First-principles data

compound  space group  system  method  computed bandgap [eV]  expt.
rammelsbergite (NiAs$_{2}$)  Pnnm  (0 1 0) surface, 14.4 Å thick  PBE  0.00  bulk NiAs2 (β, rammelsbergite, marcasite type, Pnnm): band gap 0.05 eV (ceramic, thermal gap, approximate, from data at 400-500 K, resistivity vs temperature)
orthorhombic mercury zinc telluride (Hg$_{4}$ZnTe$_{5}$)  Imm2  -  LDA  0.00  -